At the optB86b-vdW on r2SCAN geometries level, Cd at the Ti position in titanium diboride (TiB₂) in P6/mmm (element-rich limits at μi = μi(pure element) or where a vacancy formation energy reaches zero, other compounds neglected) (remark: not checked against measurements; may not be converged with the cell's size) shows a solution energy of Cd under Ti-rich conditions, relative to bulk Cd of 6.78 eV and a solution energy of Cd under B-rich conditions, relative to bulk Cd of 3.49 eV.

According to r2SCAN meta-GGA, interstitial Ge in WC in P-6m2 (remark: not checked against measurements; it pushes an atom of C off its site) has a solution energy of Ge relative to bulk Ge of 9.10 eV.

According to r2SCAN+rVV10 on rescaled r2SCAN geometries, an interstitial S atom in titanium trialuminide (TiAl₃) in I4/mmm (lowest-energy site, S coordinated by 2 Ti and 4 Al, relative to gas-phase S₂) (remark: not checked against measurements) has an energy of solution ΔE_sol (ZPE not included) of 1.25 eV and a heat of solution with the ZPE correction calculated in r2SCAN of 1.30 eV.

According to PBEsol on r2SCAN geometries, Si at the Zr position in zirconium monocarbide (ZrC) in Fm3̄m (element-rich limits at μi = μi(pure element) or where a vacancy formation energy reaches zero, other compounds neglected) (remark: not checked against measurements) has a solution energy of Si under Zr-rich conditions, relative to bulk Si of 4.55 eV and a solution energy of Si under C-rich conditions, relative to bulk Si of 3.59 eV.

At the optB86b-vdW on r2SCAN geometries level, Na at the Ru position in RuTi in Pm3̄m (element-rich limits at μi = μi(pure element) or where a vacancy formation energy reaches zero, other compounds neglected) (remark: not checked against measurements) shows a solution energy of Na under Ru-rich conditions, relative to bulk Na of 4.02 eV and a solution energy of Na under Ti-rich conditions, relative to bulk Na of 2.49 eV.

At the r2SCAN meta-GGA level, Cu at the Mo position in trimolybdenum silicide (Mo₃Si) in Pm3̄n (remark: not checked against measurements) shows a defect formation energy of dissolved Cu, chemical potentials fixed by bulk Cu and bulk Mo of 1.97 eV.

At the RPBE on r2SCAN geometries level, Sn at the Mo position in Mo₃Al in Pm3̄n (element-rich limits at μi = μi(pure element) or where a vacancy formation energy reaches zero, other compounds neglected) (remark: not checked against measurements) shows a solution energy of Sn under Mo-rich conditions, relative to bulk Sn of 2.20 eV and a solution energy of Sn under Al-rich conditions, relative to bulk Sn of 1.89 eV.

According to RPBE on rescaled r2SCAN geometries, an interstitial He atom in hafnium mononitride (HfN) in Fm3̄m (lowest-energy site, He coordinated by 4 N and 4 Hf, relative to He gas) (remark: not checked against measurements) has an energy of solution ΔE_sol (ZPE not included) of 4.48 eV and a heat of solution with the ZPE correction calculated in r2SCAN of 4.62 eV.

At the PBEsol on r2SCAN geometries level, Bi at the Al position in Ru₂Al₃ in I4/mmm (energetically preferred site among the inequivalent ones) (remark: not checked against measurements) shows a defect formation energy of dissolved Bi, chemical potentials fixed by bulk Bi and bulk Al of 2.68 eV.

At the r2SCAN meta-GGA level, an Fe-atom interstitial in amorphous SiCN:H film material with hydrogen concentration of 39 at.% (charge state 0, ground-state site in each structural model, averaged over models) (remark: not checked against measurements; the glass is a bond-switching model) shows a solution energy referenced to bulk Fe of 2.06 eV and a solution energy (atomic Fe reference) of -2.57 eV.

According to PBEsol on r2SCAN geometries, Zn_i in amorphous La₂Si₂O₇ (charge state 0, ground-state site in each structural model, averaged over models) (remark: not checked against measurements; a learned potential made the glass) has a solution energy referenced to bulk Zn of 1.61 eV and a solution energy (atomic Zn reference) of 0.03 eV.

According to RPBE on r2SCAN geometries, Bi on Sc's site in ScAl in Pm-3m (remark: not checked against measurements; may not be converged with the cell's size) has a defect formation energy of dissolved Bi, chemical potentials fixed by bulk Bi and bulk Sc of 2.19 eV.

According to r2SCAN+rVV10 on rescaled r2SCAN geometries, one I atom captured by the Ni monovacancy in trinickel silicide (Ni₃Si) in Pm3̄m (I coordinated by 11 Ni and 1 Si, one Si displaced from its site onto the Ni sublattice, vacancy formation energy included, I referenced to I2 gas and removed Ni to elemental Ni) (remark: not checked against measurements) has an energy of solution ΔE_sol (ZPE not included) of 4.86 eV and a heat of solution with the ZPE correction calculated in r2SCAN of 4.89 eV.

According to RPBE on r2SCAN geometries, K_i in amorphous Ta₅₀C₂₅N₂₅ (starting positions at the largest voids, after relaxation, mean over sites) (remark: not checked against measurements; a learned potential made the glass) has a solution energy referenced to bulk K of 3.68 eV.

According to r2SCAN meta-GGA, Re_i in amorphous Ti₃₇Al₂₇C₃₆ (starting positions at the largest voids, after relaxation, mean over sites) (remark: not checked against measurements; a learned potential made the glass; an estimate, as the glass settled further at some sites) has a solution energy referenced to bulk Re of 0.13 eV.

At the r2SCAN meta-GGA level, Ta at the Ir position in iridium dioxide (IrO₂) in P4₂/mnm (remark: not checked against measurements) shows a defect formation energy of dissolved Ta, chemical potentials fixed by bulk Ta and bulk Ir of -6.34 eV.

According to PBEsol on r2SCAN geometries, Ir at the Nb position in diniobium nitride (Nb₂N) in P3̄1m (element-rich limits at μi = μi(pure element) or where a vacancy formation energy reaches zero, other compounds neglected) (remark: not checked against measurements) has a solution energy of Ir under Nb-rich conditions, relative to bulk Ir of 2.73 eV and a solution energy of Ir under N-rich conditions, relative to bulk Ir of 1.12 eV.

According to r2SCAN+rVV10, one H2O molecule in a-La₂Si₂O₇ (most stable location in one simulation box, center-to-nearest-atom distance in undisturbed glass: 1.77 Å, shortest contact: H···O 1.46 Å) (remark: not checked against measurements; a learned potential made the glass; bonds of the glass change; for the intact gas, which may also react with the glass; the energy may include a settling of the glass; a lower site may be missing) has a binding energy of the dissolved species in the host (free gas as zero, negative if bound) of -0.91 eV and a ZPE term in the dissolution energy of 0.09 eV.

At the r2SCAN meta-GGA level, Os on N's site in NbN in P-6m2 (rich limits set by the pure elements or spontaneous vacancies, ignoring other compounds) (remark: not checked against measurements; may not be converged with the cell's size) shows a solution energy of Os under Nb-rich conditions, relative to bulk Os of 8.44 eV and a solution energy of Os under N-rich conditions, relative to bulk Os of 11.10 eV.

According to r2SCAN+rVV10 on rescaled r2SCAN geometries, one P atom captured by the Al monovacancy in niobium trialuminide (NbAl₃) in I4/mmm (lowest in energy of the symmetry-distinct Al sites, P coordination: 8 Al + 4 Nb, incl. vacancy formation, reference states: gaseous P2 for P, pure element for the removed Al) (remark: not checked against measurements) has an energy of solution ΔE_sol (ZPE not included) of -0.42 eV and a heat of solution with the ZPE correction calculated in r2SCAN of -0.40 eV.

According to PBEsol on r2SCAN geometries, K_i in amorphous W₄N (starting positions at the largest voids, after relaxation, mean over sites) (remark: not checked against measurements; a learned potential made the glass) has a solution energy referenced to bulk K of 4.29 eV.

At the r2SCAN meta-GGA level, an interstitial Pd atom in Nb₄N₃ in I4/mmm (remark: not checked against measurements) shows a solution energy of Pd relative to bulk Pd of 4.05 eV.

At the RPBE on r2SCAN geometries level, an extra Na atom in amorphous Ru80P20 (relaxed from the largest voids, mean over sites) (remark: not checked against measurements; a learned potential made the glass) shows a solution energy referenced to bulk Na of 2.02 eV.

According to DD-PBE0 on r2SCAN geometries, an interstitial Fe solute atom in organically modified silicate glass (SiCOH) with two methyl groups to every three Si (charge q = +1, EF − E_VBM = Eg/2, mean of the per-cell minimum-energy sites) (remark: not checked against measurements; the glass is a bond-switching model) has a solution energy (atomic Fe reference) of -1.29 eV.